Calculated properties

With DFT-HSE06, we obtain for the Rh_Ge defect in diamond-cubic Ge (most favourable atomic arrangement for each defect charge) (remark: the spin is unsure) a defect level E(0/-1) − Ev, hydrostatic strain with ΔV/V₀ = -1.5% of 0.462 eV, a defect level E(0/-1) − Ev, hydrostatic strain with ΔV/V₀ = +1.5% of 0.474 eV, an ε(0/-1) − E_VBM at -2% (001) biaxial strain, lowest-energy orientation of 0.278 eV, an ε(0/-1) − E_VBM at +2% (001) biaxial strain, lowest-energy orientation of 0.229 eV, a thermodynamic transition level (0/-1) relative to the valence band maximum, uniaxial stress along [110] giving -1% strain, energetically preferred orientation of 0.375 eV and a thermodynamic transition level (0/-1) relative to the valence band maximum, uniaxial stress along [110] giving +1% strain, energetically preferred orientation of 0.369 eV.
With r2SCAN+rVV10 with HSE06 band edges + a hydrogenic model with r2SCAN's band mass, we obtain for the Y_Pb defect in galena (PbS) (remark: spin-orbit coupling matters here, and is left out; this method missed its lab check) a (+/0) defect level above the top of the valence band of 0.80 eV and a donor ionization energy (+/0) of 0.00 eV.
With DFT-r2SCAN, we obtain for Eu-doped tetragonal (P42/nmc) Hf0.5Zr0.5O2 with Eu on 18.8% of cation sites and compensating vacancies on 4.69% of O sites (zero external stress, random alloy modelled by one Hf13Zr13Eu6O61 SQS) (remark: the same calculation in r2SCAN+rVV10 missed its lab check; the polar phase is strongly distorted; a more distorted form of the stress-free polar phase is lower; the tetragonal cell is distorted, and is tetragonal only on average; nearer to cubic than to tetragonal) a ΔE relative to the polar Pca2_1 phase of -78.5 meV per formula unit.
Calculations on a surface O atom (bonded to 2 Si, and to Hf of the adsorbate; 1.4 Å below the adsorbate-free surface's top heavy atom) beside intact adsorbed HfCl4 on (101) face of alpha-cristobalite (SiO2) bearing 4.9 NH2 groups per square nanometer (surface concentration Γ = 0.61 nm⁻²) with r2SCAN ΔSCF on r2SCAN+rVV10 geometries (remark: its lab check passed, but had no case like this; one of several forms of this termination; the surface is metastable, as it has a lower form) yield an O 1s binding energy (referenced to the vacuum level of the adsorbate-free surface, calibrated to one measured line) of 537.10 eV, a binding energy offset of the oxygen 1s photoemission peak from the substrate's own peak of 0.75 eV, an initial-state component of the O 1s binding energy shift with respect to the substrate line of 1.06 eV and a final-state component of the O 1s CLS (referenced to the substrate line) of -0.31 eV.
Calculations on interstitial Ga in ZrB2 (P6/mmm) with RPBE on r2SCAN geometries (remark: not checked against measurements; may not be converged with the cell's size; it pushes an atom of B off its site) yield a dissolution energy of Ga, referenced to bulk Ga of 7.82 eV.
With r2SCAN on r2SCAN+rVV10 geometries, we obtain for a surface Ga atom (bonded to 3 N, and to N of the adsorbate; 0.1 Å below the adsorbate-free surface's top heavy atom; one of 2 alike) beside intact adsorbed N2H4 on clean GaN(10-10) slab (surface concentration Γ = 1.01 nm⁻²) a net Bader charge of the gallium atom in the ground state of 1.58 e and a Bader charge of Ga with the core hole (hole charge included) of 1.88 e.
Calculations on one impact of a neutral 25 eV Ar atom on hydroxylated monoclinic HfO2(001), with 7.6 bridging OH per nm², after adding 7.6 HF per nm² (incident along the normal, on a line that passes 1.80 Å from H 0.1 Å above the top and 0.96 Å from F 0.9 Å below the top, slab at 0 K, depths below the host's highest atom, negative above it) with r2SCAN molecular dynamics (remark: the total energy wasn't well conserved; one trajectory, not a mean) yield a slab kinetic energy at 39.6 fs of 7.81 eV, a slab kinetic energy at 59.1 fs of 8.47 eV, a slab kinetic energy at 130.5 fs of 8.99 eV, a slab kinetic energy at 189.2 fs of 8.73 eV, a slab kinetic energy at 214.9 fs of 8.31 eV and a slab kinetic energy at 263.4 fs of 7.62 eV.
Calculations on interstitial H in amorphous In-Si-Zn oxide (In:Si:Zn = 3:1:2) (145-atom sample no. 2) with DFT-r2SCAN (remark: a learned potential made the glass; the activation energy is too high, to judge by measurements on In-Ga-Zn oxides) yield a minimax barrier for long-range diffusion starting at the lowest-energy site, charge state +1 of 1.35 eV.
With DFT (LDA), we obtain for planar-constrained hexagonal h-AlN with 16.7% of the cations replaced by Mg and 16.7% by Zr (epitaxial constraint: wurtzite-phase (0001), biaxial strain 0%, single quasirandom configuration, Al32Mg8Zr8N48) (remark: not checked against measurements) an energy above the wurtzite film of 217.7 meV per formula unit.
Calculations on O atoms randomly occupying interstitial sites in AlNi3 (Pm-3m) (5.8 defects per 100 lattice sites, initialized ferromagnetically) with DFT-PBEsol yield a d_min(O–O) of 2.47 Å, a closest O···Al contact of 1.87 Å, a closest O···Ni contact of 1.83 Å, a d_min(Al–Al) of 3.20 Å, a closest Al···Ni contact of 2.30 Å and a d_min(Ni–Ni) of 2.37 Å.
Calculations on the V_S–V_S pair in zinc-blende ZnS (charge +2, atom: S with 4 Zn at 2.26 to 2.42 Å, 3.8 Å from the defect) with DFT-r2SCAN yield a net Bader charge on S in the ground state of -0.93 e and a defect-induced change in the Bader charge on sulfur of 0.01 e.
Calculations on γ-InSe (R3m) with 2 % of the Se atoms substituted by Br, i.e. 3.4×10²⁰ Br per cm³ (bulk layered crystal, ordered array of neutral dopants, site bonded to 3 In in the upper half of its layer (along z), undoped r2SCAN+rVV10 lattice, site symmetry 3m, no SOC) with TASK on r2SCAN+rVV10 geometries (remark: not checked against measurements; another form is close in energy, and other methods may prefer it) yield a n/ND of 1.